First-principles data

[r2SCAN+rVV10] polar orthorhombic (Pca21) HfO2 with La on 6.25% of the cation sites and Nb on 6.25% of the cation sites, stress-free, one quasi-random Hf28La2Nb2O64 cell (remark: not checked against measurements): B_VRH = 212 GPa, shear modulus (Voigt–Reuss–Hill average) = 110 GPa
[r2SCAN meta-GGA] alpha-Si3N4 [P31c], K on Si's site, on the 6c site with 4 N neighbours at a mean 1.74 Å: nearest-neighbour distance dNN of K (neighbour: N), charge 0 = 2.49 Å, distance of the K atom from the lattice site, charge 0 = 2.39 Å, nearest-neighbour distance dNN of K (neighbour: N), charge -1 = 2.49 Å, distance of the K atom from the lattice site, charge -1 = 2.32 Å, nearest-neighbour distance dNN of K (neighbour: N), charge -2 = 2.51 Å, distance of the K atom from the lattice site, charge -2 = 2.27 Å
[PBEsol on HSE06 geometries] tetragonal HfSiO4 [I41/amd], N–H complex (N(O)–H(i)), charge -1, spin 1/2, about C1 symmetry, nucleus: Si with 4 O at 1.61 to 1.63 Å, 3.68 Å from the atom with the most spin (remark: this charge is never the stable one; not a gapped ground state in this method; the isotropic part lacks core polarization): Si-29 contact hyperfine constant = -1.65 MHz, b(²⁹Si) (A∥ = a + 2b) = -1.06 MHz
[r2SCAN-D4/SMD//B3LYP-D4] aqueous cleavage of the Si-H bond of Si(OSiH3)(SiH3)(OH)-H (a cluster model of silicon with oxygen) by HF2⁻, 3 further explicit waters, etchant at 1 mol/L, associative path (remark: this method missed its lab check): complexation free energy at 25 °C (reactant complex minus separated reactants) = 12.9 kJ/mol, G_rel of the 1st TS (forming Si–F bond, 25 °C, zero at separated reactants) = 38.7 kJ/mol, Gibbs free energy of the intermediate (adduct) relative to the separated reactants at 25 °C = 22.2 kJ/mol, relative Gibbs energy of TS2 (Si-H cleavage and H transfer, 25 °C, separated reactants = 0) = 28.1 kJ/mol, Gibbs free energy of the product complex relative to the separated reactants at 25 °C = -89.0 kJ/mol
[harmonic transition-state theory on r2SCAN+rVV10//rev-vdW-DF2] reaction Ti(NH3)(Cp)* → Ti(NH2)(Cp)* + H* on N/Ti-terminated TiN(100) (remark: the same calculation in rev-vdW-DF2 missed its lab check on barriers): log10(k1/s⁻¹), forward step, T = 200 °C = 9.6, log10(k1/s⁻¹), forward step, T = 300 °C = 10.0, log10(k1/s⁻¹), forward step, T = 400 °C = 10.3, log10 of the reverse rate constant in s⁻¹ at 300 °C, per site at unit coverages = 0.8
[scalar-relativistic ωB97M-V] an isolated pair of neutral B and Pd atoms, lowest electronic state found, classical scattering by the repulsive part of the potential, by centre-of-mass energy (remark: not checked against measurements): momentum-transport cross section for collisions at 100 eV = 2.28 Å², momentum-transport cross section for collisions at 300 eV = 1.37 Å², momentum-transport cross section for collisions at 1000 eV = 0.631 Å², momentum-transport cross section for collisions at 3000 eV = 0.273 Å²
[r2SCAN+rVV10//rev-vdW-DF2] SiH3Br* → SiH3* + Br* on Si-terminated C54-TiSi2(111) (17.6 preadsorbed Si/nm²), 1.36 nm² cell (remark: the same calculation in rev-vdW-DF2 missed its lab check on clean surfaces' barriers; the layer has a lower arrangement that the search missed; the surface itself rearranges; counts from the reactant's rearranged layer; the search may have missed a lower arrangement of the layer): energy of the activated complex relative to the reactant in the gas phase = -0.14 eV
[GGA-PBEsol] rock-salt TaC [Fm-3m], Ta-site Ti (Ti(Ta)) (remark: not checked against measurements): relaxation volume ΔV_rel = -1.8 Å3, formation energy sensitivity to equibiaxial tensile strain in the (001) plane, ∂E_form/∂ε = 65 meV/%, dE_f/dε (uniaxial stress ∥ [100], tensile ε > 0) = 28 meV/%